Computed values

## bimolecular surface reaction of RhCl(PF3)2 and Al(CH3)2 adsorbates to Al(CH3)2Cl and Rh(PF3)2 adsorbates on the (111) face of rhodium
optB88-vdW//rev-vdW-DF2 results
remark: this method puts whole depositions too far uphill
reaction energy relative to isolated adsorbed species, without coadsorbate interactions: 0.20 eV

## bare ruthenium(0001), reaction HfCpCl3 → Hf(C5H5)Cl2* + Cl* (HfCpCl3 = trichloro(cyclopentadienyl)hafnium), 1.01 nm² cell
RPBE//r2SCAN+rVV10 results
remark: not checked against measurements
reaction energy with the products still adsorbed, referenced to the separated reactants: -0.54 eV

## Co(C2H5)Cl* + H* → CoCl* + C2H6* step on the (0001) surface of Co
RPBE//rev-vdW-DF2 results
remark: this method puts whole depositions too far uphill
reaction energy relative to isolated adsorbed species, without coadsorbate interactions: -0.52 eV

## SiCl3F(a) → SiCl3(a) + F(a) on CoSi(100)-Co/Si
r2SCAN+rVV10//rev-vdW-DF2 results
remark: not checked against measurements; the slab's lower magnetic state isn't used
reaction energy relative to isolated adsorbed species, without coadsorbate interactions: -0.71 eV

## the reaction CFO* → CO* + F* on Mo(110)
r2SCAN+rVV10//rev-vdW-DF2 results
remark: not checked against measurements
reaction energy relative to isolated adsorbed species, without coadsorbate interactions: -1.40 eV

## amorphous SiO2 with 4.1 OH per nm², reaction O-H* + MoO2Cl2 → O-MoO2Cl* + HCl at a full inhibitor layer of butanoic acid (bound by nPrCOOH + OH* → C4H7O2* + H2O; 3.4 per nm²), 1.45 nm² cell
rev-vdW-DF2//r2SCAN+rVV10 results
remark: not checked against measurements; one patch of a glass that a learned potential made; the separated products may be too high; the slab has a lower form
net reaction energy with reactants and products at infinite separation: 0.87 eV

## Mo(NH)F5*-to-Mo(HF)NF4* conversion on Mo/N-terminated beta-Mo2N(001)
RPBE//rev-vdW-DF2 results
remark: this method puts whole depositions too far uphill
reaction energy relative to isolated adsorbed species, without coadsorbate interactions: 1.13 eV

## the reaction AlH3Cl* → AlH3* + Cl* on Al/Ni-terminated NiAl(110)
rev-vdW-DF2 results
remark: this method puts whole depositions too far uphill
reaction energy relative to isolated adsorbed species, without coadsorbate interactions: 0.57 eV

## Cu native-oxide surrogate, Cu2O(100) with 5.6 bridging OH per square nanometer, reaction C3H9OSi* + H2 → C3H10OSi + H* at a full inhibitor layer of (dimethylamino)trimethylsilane (bound by SiMe3(NMe2) + H* → SiC3H9* + C2H7N; 2.8 per nm²), 1.43 nm² cell
optB88-vdW//r2SCAN+rVV10 results
remark: r2SCAN+rVV10 missed its lab check on layers' densities and losses
net reaction energy with reactants and products at infinite separation: 0.68 eV

## elementary step CH3NH2* → CH3* + NH2* on the Ru/Si-terminated (110) surface of RuSi in the CsCl structure type
optB88-vdW//rev-vdW-DF2 results
remark: not checked against measurements
reaction energy relative to isolated adsorbed species, without coadsorbate interactions: 0.39 eV

## cleavage of hydrogen from surface-bound CH3NH2, with CH2NH2 and H both staying adsorbed, on tetragonal MoSi2(112) terminated by silicon
RPBE//rev-vdW-DF2 results
remark: not checked against measurements
reaction energy relative to isolated adsorbed species, without coadsorbate interactions: 0.12 eV

## disordered RuO2 adlayer on Ru(0001) with surface OH coverage of 3.8 per nm² (model of native RuOx on Ru), reaction MoOCl4 → MoCl4* + O*, 1.57 nm² cell
RPBE//r2SCAN+rVV10 results
remark: not checked against measurements; its electronic state is in doubt; one patch of a glass that a learned potential made; the product is barely a minimum; the reference surface relaxed to a lower form; the surface rearranged as it relaxed
reaction energy with the products still adsorbed, referenced to the separated reactants: 0.49 eV

## the reaction CH3C(CH2)CH2* → tmm* + H* on Al-terminated θ-CuAl2(001), tmm: trimethylenemethane
rev-vdW-DF2 results
remark: not checked against measurements
reaction energy relative to isolated adsorbed species, without coadsorbate interactions: -0.20 eV

## bond scission of adsorbed CH2CO that gives CHCO* and H* on tungsten (110)
RPBE//rev-vdW-DF2 results
remark: not checked against measurements
reaction energy relative to isolated adsorbed species, without coadsorbate interactions: -0.76 eV

## surface reaction acac(ads) + O(ads) → CH3C(O)CC(CH3)O(ads) + OH(ads) on Ir(211), acac: acetylacetonate
rev-vdW-DF2 results
remark: not checked against measurements
reaction energy relative to isolated adsorbed species, without coadsorbate interactions: -0.09 eV

## a-HfO2 (6.7 OH/nm²), reaction O-H* + SiMe2(NMe2)2 → O-SiMe2(NMe2)* + HNMe2 (SiMe2(NMe2)2 = bis(dimethylamino)dimethylsilane), 1.19 nm² cell
optB88-vdW//r2SCAN+rVV10 results
remark: not checked against measurements; one patch of a glass that a learned potential made; other bonds change too
net reaction energy with reactants and products at infinite separation: -0.86 eV
byproduct desorption energy, E_des: 0.63 eV